Simulation summary

r2SCAN+rVV10 predicts that Zr on Al's site in Al4Sb3As (space group P-43m) (an ordered alloy) has a distance from the Zr atom to its nearest neighbour, As (charge +1) of 2.64 Å, a displacement of the Zr atom from the lattice site (charge +1) of 0.13 Å, a distance from the Zr atom to its nearest neighbour, As (charge 0) of 2.64 Å and a displacement of the Zr atom from the lattice site (charge 0) of 0.19 Å.